{"formula": "Ba2LaRuO6", "sg": "#148", "case": "substitutional calcium on the barium site (Ca_Ba), 1 in every 6 substituted", "xc": "r2SCAN", "remark": "not the ground state; doubtful: a label or description may not fit the structure that was computed", "average bond length at the dopant site (9 nearest neighbors) [Å]": 2.770}
{"formula": "NaCdAs", "sg": "#62", "case": "substitutional tin on the arsenic site (Sn_As), 6.25% Sn doping", "xc": "r2SCAN", "average bond length at the dopant site (9 nearest neighbors) [Å]": 3.050, "relative variation of the volume per atom [%]": 1.025}
{"formula": "MgAgCu", "sg": "#129", "case": "substitutional iron on the copper site (Fe_Cu), 1 in every 8 substituted", "xc": "PBEsol", "average bond length at the dopant site (9 nearest neighbors) [Å]": 2.607, "relative variation of the volume per atom [%]": 0.060}